When a Ga atom (bonded to 4 O; 3.50 Å from the defect) at an O vacancy (charge +2; the missing O was bonded to 3 In; nearest metals In at 2.3 Å, In at 2.5 Å, In at 2.7 Å, In at 3.2 Å and Ga at 3.5 Å) in melt-quenched amorphous InGaZnO4 (quench rate 270 K/ps) is calculated with LAK on r2SCAN geometries (remark: such values missed their lab check; a learned potential made the glass), the quadrupole coupling C_Q of ⁷¹Ga is 19.8 MHz.